Computed values

- (010)-oriented orthorhombic BeCdSe2 surface (Pna21, #33), 11.9 Å film: HSE12s ionization potential (IP) 6.54 eV
- tetragonal Zr2Rh2Au (P4/mbm, #127): r2SCAN meta-GGA lattice constant a 7.429 Å, lattice parameter c 3.247 Å, density 10.85 g/cc, average nearest-neighbor distance ⟨dNN⟩ 2.687 Å, minimum interatomic distance 2.636 Å
- Ta3Nb4N7 (P3m1), Bi substituting for Nb (site 2 of 4), 6.25% Bi: r2SCAN+SOC calculated HOMO-LUMO gap 0.000 eV
- (100)-oriented tetragonal Mg2ScZn surface (I4/mmm, #139), 4.5 Å film: r2SCAN+D3(BJ) DOS near EF (about ±0.2 eV) 0.579 states/eV per atom
- (100)-oriented tetragonal MgAgCu2 surface (I-4m2, #119), 5.8 Å film: EAM (force field) surface energy 0.98 J m-2
- HfZrN2 (P-6m2), (11-20) surface, 6.3 Å film: optB88-vdW DOS near EF (about ±0.2 eV) 0.521 states/eV per atom
- (100)-oriented monoclinic cobalt digermanide surface (C2/m, #12), 10.8 Å film: DFT (PBEsol) electron work function 4.74 eV
- Sc2AgAl2 (P4/mbm), Au substituting for Ag, 1 in 6: MS0 (remark: doubtful: it includes the strain energy of another functional's geometry) energy of substitution -1.22 eV
- 2H-niobium disulfide, Ni incorporated on the Nb sublattice (NiNb), 1 in 8: HSE06+D3(BJ) (remark: doubtful: the cells may differ in a second way, such as a distortion that only some of them made, so their differences needn't come from the stated change) DOS near EF (about ±0.4 eV) 0.332 states/eV per atom
- (010)-oriented monoclinic niobium diphosphide surface (C2/m, #12), 6.5 Å film: HSE06 hybrid DFT (remark: doubtful: it includes the strain energy of another functional's geometry) surface energy 2.00 J m-2
- (100)-oriented tetragonal MnNi2Cu surface (I4/mmm, #139), 7.2 Å film: HSE06 hybrid DFT electron work function 4.19 eV
- monoclinic titanium trisulfide (P21/m, #11), Li incorporated on the S sublattice (LiS) (site 3 of 3), 1 in 24: optPBE-vdW (remark: doubtful) total spin moment ms of the cell 0.006 μ_B, largest atomic spin magnetic moment 0.002 μ_B
- (100)-oriented tetragonal Ag2ZnIn surface (I4/mmm, #139), 4.1 Å film: HSE06 hybrid DFT (remark: doubtful: it includes the strain energy of another functional's geometry) surface energy 0.72 J m-2
- (001)-oriented monoclinic CaZnP surface (C2/m, #12), 12.5 Å film: HSE06 hybrid DFT calculated E_gap 1.27 eV
- Sc4CSe2S (Cmmm): DFT (PBEsol) V/N 17.4 Å³ per atom
- tetragonal InAsS4 (I-4, #82), Ge incorporated on the As sublattice (GeAs), 1 in 5: WC total spin moment ms of the cell 0.952 μ_B, largest atomic spin magnetic moment 0.136 μ_B
- trigonal Ru2Co4Cu (P3m1, #156), Al incorporated on the Co sublattice (AlCo) (site 6 of 8), 12.5% Al: r2SCAN meta-GGA DOS near EF (about ±0.4 eV) 0.800 states/eV per atom, spin polarization near the Fermi level -35.70 %, total spin moment ms of the cell 11.95 μ_B, largest atomic spin magnetic moment 2.020 μ_B
- tetragonal TiNb2Sb (P42/mmc, #131), In incorporated on the Sb sublattice (InSb), 1 in 8: MACE-MPA-0 (machine-learned potential) energy of substitution 1.06 eV
- monoclinic K2VBr6 (C2/m, #12): PET-OMat-S (machine-learned potential) V/N 32.7 Å³ per atom
- NaAuC2 (P4/mmm), (110) surface, 7.9 Å film: HSEsol electron affinity 3.71 eV
- monoclinic HgSnS (P21/m, #11): r2SCAN meta-GGA (remark: doubtful: it includes the strain energy of another functional's geometry) ΔEf -0.24 eV per atom
- (10-10)-oriented rhombohedral Ta2NbP3 surface (R32, #155), 9.9 Å film: r2SCAN meta-GGA (remark: doubtful: the average over energy may be far from the value at the Fermi level itself, and can even change the other way) DOS near EF (about ±0.2 eV) 0.452 states/eV per atom
- montebrasite (LiHAlPO5), neutral Al vacancy defect (VAl) (site 2 of 2), 36-atom cell: MGGAC (remark: doubtful: differences from other cells or methods may come from unequal k-meshes, smearings or other settings) largest atomic spin magnetic moment 0.711 μ_B
- orthorhombic Nb5Te (Cmmm, #65): MN15-L DOS near EF (about ±0.4 eV) 0.745 states/eV per atom
- tetragonal ordered ZrTiGe0.5Si0.5 (P4mm, #99), neutral Si antisite on the Ge site (SiGe), 24-atom cell, from the pure elements: HSE06 hybrid DFT (remark: doubtful: it includes the strain energy of another functional's geometry) ΔEf -0.04 eV
- Y8Bi3SbTe4 (R-3m), Br substituting for Te (site 1 of 2), 1 in 8: DFT-LDA DOS near EF (about ±0.4 eV) 0.462 states/eV per atom
- (10-11)-oriented trigonal Li2CeN2 surface (P-3m1, #164), 10.7 Å film: HSE06 hybrid DFT ionization potential (IP) 3.82 eV
- Re3P4 (P-1), neutral P vacancy (next to 5 Re), 35-atom cell, Re-rich: r2SCAN meta-GGA ΔEf 2.22 eV
- 1T-niobium ditelluride, Sn incorporated on the Te sublattice (SnTe), 25% Sn: MS2 DOS near EF (about ±0.4 eV) 0.581 states/eV per atom
- trigonal ordered Ta1.5Nb1.5WC2 (P3m1, #156): rev-vdW-DF2 DOS near EF (about ±0.4 eV) 0.379 states/eV per atom
- Zr2TiTe6, neutral Ti antisite on the Zr site (TiZr) in a sheet, 27-atom cell: r2SCAN meta-GGA (remark: doubtful) DOS near EF (about ±0.4 eV) 0.311 states/eV per atom
- tetragonal AgCuTl2Cl6 (I4/mmm, #139): DFT-LDA (remark: doubtful: it includes the strain energy of another functional's geometry) ΔEf -0.86 eV per atom